{"formula": "ordered Ga0.75Al0.25P0.75Sb0.25", "sg": "R3m, rhombohedral", "xc": "HSE06", "enthalpy of formation [eV/atom]": -0.43}
{"formula": "La3Y3Li3Mg2Al", "sg": "Imm2, orthorhombic", "xc": "HSE06", "average volume per atom [Å³ per atom]": 28.3}
{"formula": "TiAu2", "sg": "P2/m, monoclinic", "xc": "r2SCAN+rVV10", "electronic density of states near the Fermi level (within about 0.4 eV) [states/eV per atom]": 0.729, "DOS spin polarization near E_F [%]": 29.71, "highest spin moment of any atom [μ_B]": 1.176}
{"formula": "MoFe3Si2", "sg": "P4/mmm, tetragonal", "case": "-0.8% uniaxial strain parallel to [001]", "xc": "MS-B86bl", "average volume per atom [Å³ per atom]": 11.0}
{"formula": "Ti2Cd", "sg": "P63/mmc, hexagonal", "xc": "OFR2", "net spin moment [Bohr magnetons per atom]": 0.68}
{"formula": "Zr3Sn", "sg": "Cmcm, orthorhombic", "xc": "r²SCAN", "mass per unit volume [g/cc]": 7.309, "nearest-neighbor distance averaged over all atoms [Å]": 3.033, "length of lattice vector a [Å]": 6.114, "length of lattice vector b [Å]": 11.31, "cell parameter along the c axis [Å]": 5.155, "average Zr-site bond length (12 nearest neighbors) [Å]": 3.167}
{"formula": "Ag3CuCl4", "sg": "I-42m, tetragonal", "case": "+3.6% biaxial strain parallel to (100), zero out-of-plane strain", "xc": "MACE-MPA-0 (machine-learned potential)", "remark": "without LO-TO splitting", "highest-frequency Γ mode without LO–TO splitting [1/cm]": 191}
{"formula": "Au3Zn", "sg": "P4/mmm, tetragonal", "xc": "SOGGA11", "in-plane ρλ product [10⁻¹⁶ Ω m²]": 8.617, "ρ_0λ along c [10⁻¹⁶ Ω m²]": 9.860}
{"formula": "TaVPt2", "sg": "P4/mmm, tetragonal", "xc": "HSE06", "average volume per atom [Å³ per atom]": 15.0}
{"formula": "ordered In0.5Ga0.5Bi", "sg": "I-42d, tetragonal", "xc": "PBEsol", "enthalpy of formation [eV/atom]": 0.06}
{"formula": "CoWF6", "sg": "R-3", "case": "on the lattice of MnWF6", "xc": "PET-OMat-S (machine-learned potential)", "remark": "without LO-TO splitting", "highest-frequency Γ mode without LO–TO splitting [1/cm]": 609}
{"formula": "ordered BaSe0.25Te0.75", "sg": "Pmmm, orthorhombic", "case": "at p = 6 GPa", "xc": "PBEsol", "lowest zone-center optical phonon frequency (negative if imaginary) [1/cm]": 34.42}
{"formula": "AgHg2GaO4", "sg": "I-42m, tetragonal", "xc": "LDA (VWN)", "calculated band gap [eV]": 0.00}
{"formula": "Z phase (TaCrN)", "case": "-1.5% biaxial strain parallel to (001)", "xc": "r²SCAN", "electronic density of states near the Fermi level (within about 0.2 eV) [states/eV per atom]": 0.324, "strain energy [meV per atom]": 13.32, "direction-averaged in-plane stress σ_ip (positive for tension) [GPa]": -13.20}
{"formula": "PbGe3Si2N8", "sg": "R-3m, rhombohedral", "xc": "MS0", "average electron effective mass [mₑ]": 0.30}
{"formula": "AlTe", "sg": "Fm-3m", "xc": "HSE06", "average volume per atom [Å³ per atom]": 24.6}
{"formula": "W2Mo", "sg": "Cmcm, orthorhombic", "xc": "r²SCAN", "remark": "without LO-TO splitting", "highest-frequency Γ mode without LO–TO splitting [1/cm]": 257}
{"formula": "Ba2AuCuAl6", "sg": "R-3m, rhombohedral", "xc": "PET-OMat-S (machine-learned potential)", "enthalpy of formation [eV/atom]": -0.25}
{"formula": "CdSnTe2", "sg": "R-3m", "case": "on the lattice of PbSnTe2", "xc": "r2SCAN+rVV10", "electronic density of states near the Fermi level (within about 0.2 eV) [states/eV per atom]": 0.122}
{"formula": "MgAgBi", "sg": "P4/nmm", "xc": "LDA", "remark": "doubtful: it includes the strain energy of another functional's geometry", "enthalpy of formation [eV/atom]": -0.14}
{"formula": "TiMoZnAl", "sg": "Pmmm, orthorhombic", "xc": "LDA", "electronic density of states near the Fermi level (within about 0.2 eV) [states/eV per atom]": 0.525, "mean magnitude of the group velocity on the Fermi surface [10⁵ m/s]": 4.121}
{"formula": "CaCuGa6", "sg": "P4/mmm, tetragonal", "xc": "MACE-MPA-0 (machine-learned potential)", "enthalpy of formation [eV/atom]": -0.29}
{"formula": "Ta5W", "sg": "P4/mmm", "xc": "HISS", "electronic density of states near the Fermi level (within about 0.2 eV) [states/eV per atom]": 0.825}
{"formula": "MgZn4S4Se", "sg": "Imm2", "xc": "optB86b-vdW+U", "calculated band gap [eV]": 2.19}